DFT results

Q: What does HSE06 give for an iron interstitial defect next to substitutional germanium in diamond cubic silicon (net spin 3 μB at charge +1 and 2 μB at charge 0) (remark: the pair isn't bound at some charges; from an extrapolated curve; such barriers missed their lab check, and real ones can be far lower)?
A: The classical capture barrier from the configuration-coordinate curves (hole capture at charge 0) is 1.24 eV.

Task: estimate the HISS result for a boron interstitial defect in cubic diamond (carbon) (net spin 0 μB at charge -1 and 1 μB at charge -2, in a metastable form at charge -1) (remark: the same atoms are lower as another defect; a lower electronic state was found; such barriers missed their lab check, and real ones can be far lower).
Answer: classical capture barrier from the configuration-coordinate curves (electron capture at charge -1) 0.08 eV and Marcus capture barrier (electron capture at charge -1) 0.14 eV

Q: What does HSE06 give for a hydrogen interstitial defect next to tin at the hafnium position in monoclinic hafnia [P2_1/c, no. 14] (net spin 1 μB at charge -2 and 0 μB at charge -3) (remark: one charge is never the lowest (negative U); the pair isn't bound at some charges; such barriers missed their lab check, and real ones can be far lower)?
A: The classical capture barrier from the configuration-coordinate curves (electron capture at charge -2) is 0.01 eV and the Marcus capture barrier (electron capture at charge -2) is 0.00 eV.

Task: estimate the r²SCAN result for an arsenic-site vacancy next to tellurium at the arsenic position in zinc blende gallium arsenide (net spin 0 μB at charge +2 and 1 μB at charge +1) (remark: one charge is never the lowest (negative U); one vibration describes it poorly; from an extrapolated curve; such barriers missed their lab check, and real ones can be far lower).
Answer: classical capture barrier from the configuration-coordinate curves (electron capture at charge +2) 0.02 eV

Task: estimate the HISS result for nitrogen at the oxygen position in ordered Hf0.5Zr0.5O2 [Pc, no. 7] (on the O site with 2 Hf + 1 Zr neighbours at a mean 2.11 Å, net spin 1 μB at charge 0 and 0 μB at charge -1, in a metastable form at charge -1) (remark: one charge is never the lowest (negative U); such barriers missed their lab check, and real ones can be far lower).
Answer: classical capture barrier from the configuration-coordinate curves (electron capture at charge 0) 1.05 eV and Marcus capture barrier (electron capture at charge 0) 0.90 eV

Q: What does r²SCAN give for cobalt at the gallium position in β-gallium(III) oxide (on the Ga site with 6 O neighbours at a mean 2.00 Å, net spin 1 μB at charge +1 and 0 μB at charge 0) (remark: the spin is unsure; a lower electronic state was found; such barriers missed their lab check, and real ones can be far lower)?
A: The classical capture barrier from the configuration-coordinate curves (electron capture at charge +1) is 1.10 eV and the Marcus capture barrier (electron capture at charge +1) is 1.22 eV.

Task: estimate the r²SCAN result for B on Mg's site in MgO [Fm-3m] (net spin 0 μB at charge +1 and 1 μB at charge 0) (remark: from an extrapolated curve; such barriers missed their lab check, and real ones can be far lower).
Answer: classical capture barrier from the configuration-coordinate curves (electron capture at charge +1) 0.11 eV, Marcus capture barrier (electron capture at charge +1) 0.11 eV and Marcus capture barrier (hole capture at charge 0) 1.11 eV

Task: estimate the HISS result for an oxygen-site vacancy in α-tin monoxide (net spin 0 μB at charge +2 and 1 μB at charge +1) (remark: one charge is never the lowest (negative U); such barriers missed their lab check, and real ones can be far lower).
Answer: classical capture barrier from the configuration-coordinate curves (hole capture at charge +1) 0.03 eV

Task: estimate the HISS result for Tc on Si's site in alpha-quartz SiO2 [P3221] (net spin 1 μB at charge +2 and 2 μB at charge +1) (remark: such barriers missed their lab check, and real ones can be far lower).
Answer: classical capture barrier from the configuration-coordinate curves (hole capture at charge +1) 0.02 eV and Marcus capture barrier (hole capture at charge +1) 0.02 eV

Q: What does HSE06 give for interstitial nitrogen next to arsenic at the nitrogen position in hexagonal gallium nitride (net spin 0 μB at charge +3 and 1 μB at charge +2) (remark: it has rearranged away from the named sites; one charge is never the lowest (negative U); one vibration describes it poorly; such barriers missed their lab check, and real ones can be far lower)?
A: The classical capture barrier from the configuration-coordinate curves (hole capture at charge +2) is 0.00 eV.

Task: estimate the HISS result for carbon at the oxygen position in tetragonal rutile tin dioxide (net spin 0 μB at charge +4 and 1 μB at charge +3, in a metastable form at charge +4 and +3) (remark: it has rearranged away from the named sites; one charge is never the lowest (negative U); the same atoms are lower as another defect; an unsure charge correction; such barriers missed their lab check, and real ones can be far lower).
Answer: classical capture barrier from the configuration-coordinate curves (hole capture at charge +3) 0.19 eV

Q: What does r²SCAN give for interstitial O in monoclinic ZrO2 [P21/c] (net spin 0 μB at charge 0 and 1 μB at charge -1) (remark: a lower electronic state was found; one charge is never the lowest (negative U); one vibration describes it poorly; the host also self-traps holes; such barriers missed their lab check, and real ones can be far lower)?
A: The classical capture barrier from the configuration-coordinate curves (hole capture at charge -1) is 0.03 eV.

Task: estimate the r²SCAN result for potassium at the aluminum position in w-aluminum nitride (net spin 0 μB at charge +2 and 1 μB at charge +1) (remark: the spin is unsure; may be a broken-symmetry spin state; the carrier changes its orbital on the way; such barriers missed their lab check, and real ones can be far lower).
Answer: classical capture barrier from the configuration-coordinate curves (hole capture at charge +1) 0.08 eV and Marcus capture barrier (hole capture at charge +1) 0.07 eV

Q: What does HSE06 give for an iron interstitial defect in α-aluminum oxide (net spin 1 μB at charge -1 and 2 μB at charge -2) (remark: one charge is never the lowest (negative U); the spin is unsure; a lower electronic state was found; the carrier changes its orbital on the way; one vibration describes it poorly; from an extrapolated curve; such barriers missed their lab check, and real ones can be far lower)?
A: The classical capture barrier from the configuration-coordinate curves (electron capture at charge -1) is 0.57 eV and the Marcus capture barrier (electron capture at charge -1) is 0.17 eV.

Task: estimate the HSE06 result for a vacancy of Si next to interstitial O in 4H-SiC [P63mc] (on the hexagonal site of Si, net spin 0 μB at charge 0 and 1 μB at charge -1) (remark: the same atoms are lower as another defect; the spin is unsure; may be a broken-symmetry spin state; from an extrapolated curve; such barriers missed their lab check, and real ones can be far lower).
Answer: classical capture barrier from the configuration-coordinate curves (hole capture at charge -1) 1.27 eV

Q: What does DD-r2SCAN give for interstitial O next to interstitial O in beta-Si3N4 [P63/m] (net spin 0 μB at charge 0 and 1 μB at charge -1, in a metastable form at charge -1) (remark: a lower electronic state was found; such barriers missed their lab check, and real ones can be far lower)?
A: The classical capture barrier from the configuration-coordinate curves (hole capture at charge -1) is 0.46 eV and the Marcus capture barrier (hole capture at charge -1) is 0.23 eV.